First-principles data

According to PBEsol, Be1 Cd1 S1 Se1 [P3m1] (remark: without LO-TO splitting) has a maximum zone-center phonon frequency (no LO-TO splitting) of 572 cm⁻¹.
According to PBEsol, zinc-blende magnesium selenide (remark: without LO-TO splitting) has a maximum zone-center phonon frequency (no LO-TO splitting) of 271 cm⁻¹.
According to PBEsol, LaScO3 [P-6m2] (remark: without LO-TO splitting) has a maximum zone-center phonon frequency (no LO-TO splitting) of 649 cm⁻¹.
According to PBEsol, ordered Ga0.5Al0.5N [P4/mmm] (-3% strain along the [001] axis, no transverse cell relaxation) (remark: without LO-TO splitting) has a maximum zone-center phonon frequency (no LO-TO splitting) of 715 cm⁻¹.